Simulation summary

amorphous La2Hf2O7, reaction Hf-O + NH3 → Hf-NH2 + H-O of one molecule with one Hf-O bond, lowest found in a search over such bonds; r2SCAN on r2SCAN+rVV10 geometries (remark: barely checked against measurements; a learned potential made the glass; probably about 0.2 eV too low, to judge by coupled cluster on molecules; the search is unsure in glasses with a metal; the attacked bond doesn't fully break; a higher saddle may lie on the way); barrier height ΔE‡ relative to the infinitely separated molecule and glass: 1.02 eV
B-doped silica glass with B/Si = 4/15 (simulated as Si30B8O72), reaction B-O + H2 → B-H + H-O of one molecule with one B-O bond, at one 1.36 Å bond picked as typical, with the attacked B bonded to 3 O, and the leaving O to 1 B and 1 Si at an angle of 149° to the bond; rev-vdW-DF2 on r2SCAN+rVV10 geometries (remark: barely checked against measurements; the glass is a bond-switching model; probably about 0.2 eV too low, to judge by coupled cluster on molecules); barrier height ΔE‡ relative to the infinitely separated molecule and glass: 1.97 eV; E_a (from the molecule's lowest state next to the bond): 2.06 eV
amorphous phase of As2Se3, reaction As-Se + HCl → As-Cl + H-Se of one molecule with one As-Se bond, at one 2.41 Å bond picked as typical, with the attacked As bonded to 3 Se, and the leaving Se to 2 As at an angle of 93° to the bond; r2SCAN+rVV10 (remark: barely checked against measurements; a learned potential made the glass; probably about 0.2 eV too low, to judge by coupled cluster on molecules; the highest of 2 saddles); barrier height ΔE‡ relative to the infinitely separated molecule and glass: 0.97 eV
amorphous phase of Ga2O3, reaction Ga-O + H2 → Ga-H + H-O of one molecule with one Ga-O bond, at one 1.78 Å bond picked for a low transition state and for a low product, with the attacked Ga bonded to 4 O, and the leaving O to 2 Ga at an angle of 140° to the bond; r2SCAN on r2SCAN+rVV10 geometries (remark: barely checked against measurements; a learned potential made the glass; probably about 0.2 eV too low, to judge by coupled cluster on molecules; the search is unsure in glasses with a metal; reducing the cations instead may be far more favourable; the attacked bond doesn't fully break); barrier height ΔE‡ relative to the infinitely separated molecule and glass: 0.70 eV; E_a (from the molecule's lowest state next to the bond): 0.35 eV
NH2/NH-terminated a-Si3N4 (4.3 NH2 nm⁻², 4.3 NH nm⁻²), etch step (*N)2(*NH)SiF + HF(g) → (*N)(*NH)SiF2 + *NH (HF breaking the Si-N back bond (to *N)), at the Si that starts bonded to F at 1.61, N at 1.70, N at 1.78 and N at 1.82 Å, whose 1.78 Å bond breaks, 1.16 nm² cell; rev-vdW-DF2//r2SCAN+rVV10 (remark: r2SCAN+rVV10 missed its lab check on barriers; a higher saddle may lie on the way; its edge-sharing tetrahedra may be unusually reactive; one patch of a glass that a learned potential made; one site of one small amorphous model; the surface is metastable, as it has a lower form); relative TS energy (separated reactants = 0): 0.67 eV; back-reaction barrier: 1.77 eV
borophosphosilicate glass with three B and two P to 14 Si (modelled as Si28B6P4O75), reaction P=O + HCl → P(Cl)-OH of one molecule with one P=O bond, mean over 2 typical bonds; rev-vdW-DF2 on r2SCAN+rVV10 geometries (remark: barely checked against measurements; the glass is a bond-switching model; probably about 0.2 eV too low, to judge by coupled cluster on molecules; many such bonds gave no path; the molecule may have easier ways to react; at some sites it includes a lasting rearrangement of the glass); barrier height ΔE‡ relative to the infinitely separated molecule and glass: 0.90 eV
amorphous phase of Y2Si2O7, reaction Si-O + HF → Si-F + H-O of one molecule with one Si-O bond, at one 1.64 Å bond picked as typical, with the attacked Si bonded to 4 O, and the leaving O to 2 Si at an angle of 134° to the bond; r2SCAN on r2SCAN+rVV10 geometries (remark: barely checked against measurements; a learned potential made the glass; other bonds change too; probably about 0.2 eV too low, to judge by coupled cluster on molecules; the search is unsure in glasses with a metal; leaves out any barrier to the bond's final parting); barrier height ΔE‡ relative to the infinitely separated molecule and glass: 1.22 eV
methylated silica glass (SiCOH) with equal numbers of methyl groups and Si atoms (simulation cell Si22C22O33H66), reaction Si-CH3 + HBr → Si-Br + CH4 of one molecule with one Si-CH3 bond, at one 1.85 Å bond picked for a low product, with the attacked Si bonded to 2 O and 2 C, and the leaving C to 3 H and 1 Si at angles of 111°, 111° and 112° to the bond; r2SCAN+rVV10 (remark: barely checked against measurements; the glass is a bond-switching model; probably about 0.2 eV too low, to judge by coupled cluster on molecules); barrier height ΔE‡ relative to the infinitely separated molecule and glass: 1.05 eV; E_a (from the molecule's lowest state next to the bond): 1.37 eV
amorphous phase of GeSe, reaction Ge-Se + HCl → Ge-Cl + H-Se of one molecule with one Ge-Se bond, at one 2.41 Å bond picked for a low transition state, with the attacked Ge bonded to 1 Se and 3 Ge, and the leaving Se to 2 Ge at an angle of 113° to the bond; r2SCAN+rVV10 (remark: barely checked against measurements; a learned potential made the glass; probably about 0.2 eV too low, to judge by coupled cluster on molecules; the attacked bond doesn't fully break); barrier height ΔE‡ relative to the infinitely separated molecule and glass: 0.24 eV; E_a (from the molecule's lowest state next to the bond): 0.82 eV
OH-containing amorphous SiO2 (OH/Si molar ratio 1/6, cell composition Si36O75H6), reaction Si-OH + HBr → Si-Br + H2O of one molecule with one Si-OH bond, at one 1.62 Å bond picked for a low transition state, with the attacked Si bonded to 4 O, and the leaving O to 1 H and 1 Si at an angle of 124° to the bond; r2SCAN+rVV10 (remark: barely checked against measurements; the glass is a bond-switching model; probably about 0.2 eV too low, to judge by coupled cluster on molecules); barrier height ΔE‡ relative to the infinitely separated molecule and glass: 0.66 eV; E_a (from the molecule's lowest state next to the bond): 0.75 eV
low-k organosilicate glass (SiCOH) with a 1:3 CH3:Si ratio (Si30C10O55H30 supercell), reaction Si-CH3 + CH3OH → Si-OCH3 + CH4 of one molecule with one Si-CH3 bond, at one 1.83 Å bond picked as typical, with the attacked Si bonded to O at 1.61, O at 1.63, O at 1.65 and C at 1.83 Å, and the leaving C to 3 H and 1 Si at angles of 110°, 111° and 112° to the bond; PBE0-D3(BJ) on r2SCAN+rVV10 geometries (remark: barely checked against measurements; the glass is a bond-switching model; probably about 0.2 eV too low, to judge by coupled cluster on molecules); barrier height ΔE‡ relative to the infinitely separated molecule and glass: 1.79 eV; E_a (from the molecule's lowest state next to the bond): 2.23 eV
amorphous Hf2Si2O5N2, reaction Hf-N + H2 → Hf-H + H-N of one molecule with one Hf-N bond, lowest found in a search over such bonds; rev-vdW-DF2 on r2SCAN+rVV10 geometries (remark: barely checked against measurements; a learned potential made the glass; probably about 0.2 eV too low, to judge by coupled cluster on molecules; the search is unsure in glasses with a metal; not counting bonds whose product is barely a minimum; the attacked bond doesn't fully break); barrier height ΔE‡ relative to the infinitely separated molecule and glass: 0.57 eV
hydroxylated HfO2 (monoclinic) (-111), 2.3 terminal + 2.3 bridging OH/nm^2, reaction O-H* + SiMe3(NHSiMe3) → O-SiMe3* + SiMe3(NH2) (first ligand exchange), 1.31 nm² cell; RPBE//r2SCAN+rVV10 (remark: r2SCAN+rVV10 missed its lab check on barriers; a higher saddle may lie on the way; other bonds change too; the barrier may be largely the molecule's release from another site); saddle-point energy relative to the separated reactants: 1.77 eV; reverse activation barrier measured from the adsorbed final state: 1.72 eV; overall activation energy, largest rise from any state to a later one, with desorption included: 1.77 eV
amorphous SiO2 with 4.1×10¹⁴ F atoms/cm², etch step (*O)2SiF2 + Cl(g) → (*O)SiClF2 + *O• (Cl• breaking the Si-O back bond, from the Si side), at a site where one Si atom starts bonded to F at 1.56, F at 1.58, O at 1.60, O at 1.61 Å, 1.45 nm² cell; HSE06-D3(BJ)//r2SCAN+rVV10 with a ωB97M-V cluster correction (remark: r2SCAN+rVV10 missed its lab check on barriers; a lower path may exist; one patch of a glass that a learned potential made; one site of one small amorphous model; semilocal DFT tends to lower or remove radicals' barriers; the surface is metastable, as it has a lower form; without the halogen atom's spin-orbit coupling); transition-state energy vs. reactants at infinite separation: 1.76 eV
hydrogenated a-SiCN containing 21 atom % H (Si46N32C26H28 supercell), reaction Si-H + HCl → Si-Cl + H2 of one molecule with one Si-H bond, at one 1.5 Å bond picked as typical, with the attacked Si bonded to H at 1.50, C at 1.78, C at 1.82 and C at 1.97 Å, and the leaving H to 1 Si; rev-vdW-DF2 on r2SCAN+rVV10 geometries (remark: barely checked against measurements; the glass is a bond-switching model; other bonds change too; this glass's gap and easiest reactions may be those of defects; probably about 0.2 eV too low, to judge by coupled cluster on molecules); barrier height ΔE‡ relative to the infinitely separated molecule and glass: 0.74 eV; E_a (from the molecule's lowest state next to the bond): 1.27 eV
amorphous GeSe2, reaction Ge-Se + H2S → Ge-SH + H-Se of one molecule with one Ge-Se bond, at one 2.4 Å bond picked for a low transition state, with the attacked Ge bonded to 4 Se, and the leaving Se to 2 Ge at an angle of 81° to the bond; PBE0-D3(BJ) on r2SCAN+rVV10 geometries (remark: barely checked against measurements; a learned potential made the glass; probably about 0.2 eV too low, to judge by coupled cluster on molecules); barrier height ΔE‡ relative to the infinitely separated molecule and glass: 0.61 eV; E_a (from the molecule's lowest state next to the bond): 1.12 eV